Computed values

HSE06 run on Ba2HgAsSb [P-1] finished: calculated largest eigenvalue gap in the neighborhood of the Fermi level = 0.719 eV, calculated energy gap between occupied and unoccupied states = 0.719 eV
r2SCAN run on Bi4O12Si3 [I-43d, cubic], Ir-on-Si substitution, 1-in-6 replacement (remark: doubtful) finished: substitutional energy = 9.40 eV